Calculations on the (100) surface of Co2In4Sc5 (Pbam) (11.2 Å thick film) with r2SCAN meta-GGA yield an E_vac − EF of 3.6 eV.

Calculations on H3NbSe6Ta2 (Cm) with optB88-vdW yield a volume per atom of 17 Å³/atom.

Calculations on a neutral P vacancy (8-fold site) in Ba2MgP2 (Cmc21) (30-atom cell, from the pure elements) with r2SCAN+D3(BJ)-ATM yield a defect formation enthalpy ΔHf of 3.9 eV.

Calculations on a neutral vacant Ti site (Va(Ti)) (site 2 of 2) in C3Ti3V (Cmcm) (periodic cell with 28 atoms) with HISS yield an average DOS within approximately ±0.4 eV of the Fermi level of 0.381 states/eV per atom.

With r2SCAN meta-GGA, we obtain for the (10-11) surface of In4PdPt2 (R-3m) (10.8 Å thick film) (remark: doubtful: the k-mesh, or the interpolation on it, may be too coarse) an average DOS within approximately ±0.2 eV of the Fermi level of 0.400 states/eV per atom.

Calculations on a Ru substitutional on Ge (RuGe) in orthorhombic GeMgN2 (Pna21) (substitution level 1/8) with MACE-MPA-0+D3(BJ) (machine-learned potential) yield a substitution energy of 3.5 eV.

Calculations on a S substitutional on C (SC) in CCoFe2Ga (P2/m) (substitution level 1/6) with PET-OMat-S (machine-learned potential) yield a substitution energy of 1.1 eV.

With SCAN+rVV10, we obtain for In2Ni4Sr (I4/mcm) an average DOS within approximately ±0.4 eV of the Fermi level of 0.882 states/eV per atom.

With DFT-LDA, we obtain for a Si substitutional on Sb (Si(Sb)) in Sb2VZr6 (P31m) (substitution level 1/6) an average DOS within approximately ±0.4 eV of the Fermi level of 0.910 states/eV per atom.

Calculations on a neutral Si-on-Ir antisite (SiIr) (site 1 of 3) in CoIr3La2Si4 (P-4m2) (periodic cell with 30 atoms) with r2SCAN meta-GGA yield an average DOS within approximately ±0.4 eV of the Fermi level of 0.426 states/eV per atom.

With DFT (PBEsol), we obtain for a neutral vacant Ba site (VBa) (next to 4 Ba and 4 Sr) in ordered Ba0.75Sr0.25 (Cmcm) (periodic cell with 32 atoms) an average DOS within approximately ±0.4 eV of the Fermi level of 1.494 states/eV per atom.

Calculations on the (110) surface of alpha-PtTi (7.1 Å thick film) with DFT (PBEsol) yield a surface energy γ of 2.1 J/m².